DFT results

## orthorhombic Ca$_6$CuAg$_5$ [No. 65]
r2SCAN results
density of electronic states at ε$_F$: 0.82 per eV per atom

## hexagonal close-packed europium
r2SCAN results
density of electronic states at ε$_F$: 1.59 per eV per atom